First-principles data

At the GGA-PBE level, the orthorhombic CoNi2Al3(100) surface (space group Cmmm) (8.1 Å thick film) shows a calculated band gap of 0.00 eV. According to PET-MAD-S 1.6 (machine-learned potential), cubic Sr2TiSnO6 (space group Fm-3m) has a highest Γ-point phonon frequency of the simulation cell of 831.6 cm-1.